DFT results

crystal; space group; case; method; remark; result
Ga4SiGeSe2; I-4; -; GGA-PBEsol; -; theoretical band gap 0.63 eV
TiPtAu; I4mm; -; HISS+SOC; -; theoretical band gap 0.00 eV
Cu2Ge3O8; C2/m; -; LDA; not the ground state; net magnetic moment 0.15 μB/atom
Ti4PdS8; C2/m; neutral Pd_i, 26-atom cell; BEEF-vdW; -; density of states within about 0.4 eV of the Fermi level 0.414 states/eV per atom
Sc2TaNbGe2; -; (001)-oriented film, about 15 Å thick, with Ti for the outermost Sc; HSE; -; net magnetic moment 0.36 μB/atom
Hf2NiP; P21/m; (010) face, 5.3 Å film; LDA; -; density of states within about 0.2 eV of the Fermi level 1.048 states/eV per atom
Sr2AuCu; P21/m; (010) face, 8.9 Å film; PET-OMat-S (machine-learned potential); -; surface energy 0.51 J/m2
AgIn3; P-6m2; (11-20) face, 4.8 Å film; r²SCAN; -; work function 4.22 eV
Cd3ZnTe4; Pm; -; optB86b-vdW; -; "theoretical widest gap near the Fermi level 0.618 eV; theoretical gap between filled and empty levels 0.618 eV"
Ru2Rh3Pt4; C2/m; (100) face, 10.9 Å film; mBEEF; -; density of states within about 0.2 eV of the Fermi level 1.380 states/eV per atom
CuAsTe3; Cmc21; (110) face, 12.4 Å film; HSE; -; theoretical band gap 0.54 eV
Ba2In; Pnma; (010) surface, 11.7 Å film; LDA; -; theoretical band gap 0.00 eV
Al6P3As2Sb; Pm; Pb_Al (site 6 of 6), 1 in 12; r²SCAN; doubtful; "net spin moment of the cell 0.334 μB; largest spin moment on one atom 0.040 μB"
L12 TaRh3; -; (111) face, 4.4 Å film; vdW-DF3-opt1; -; density of states within about 0.2 eV of the Fermi level 1.096 states/eV per atom
MgCd7Te8; Fmm2; neutral V_Te (site 4 of 4), 32-atom cell, from the pure elements; r2SCAN+rVV10; -; formation energy 2.99 eV
Mo12IrNiAl2; Pmm2; neutral V_Al (site 1 of 2), 32-atom cell, from the pure elements; GGA-PBEsol; -; formation energy 3.90 eV
V5Ir; Cmmm; -; LDA; -; theoretical band gap 0.00 eV
PdBiSe; P3m1; neutral N_i, 27-atom cell, from the pure elements; r²SCAN; -; formation energy 1.93 eV
Hf8C4N; R-3m; -; HSE03; -; density of states within about 0.4 eV of the Fermi level 0.294 states/eV per atom
AuSn2Bi; R-3m; -; PET-OMat-S (machine-learned potential); -; "shear modulus (Hill average) 20.46 GPa; Young's modulus (Hill average) 54.57 GPa; elastic constant C11 86.19 GPa; elastic constant C12 44.48 GPa; elastic constant C13 36.89 GPa; elastic constant C33 83.31 GPa"
Na3Ba3As2Bi; -; (10-10)-oriented film, about 7 Å thick (on the ordered crystal's own axes), with Sr for the outermost Ba; r²SCAN; -; ionization energy 2.67 eV
Cs2PdBi2; Cmcm; (010) face, 7.6 Å film; PET-OMat-S (machine-learned potential); -; surface energy 0.09 J/m2
ScPt2Zn2Ga2; R-3m; (0001) face, 13.8 Å film; GGA-PBEsol; -; density of states within about 0.2 eV of the Fermi level 0.489 states/eV per atom
Na2SrO2; P-3m1; (11-20) surface, 11.2 Å film; WC; doubtful: it includes the strain energy of another functional's geometry; surface energy 0.85 J/m2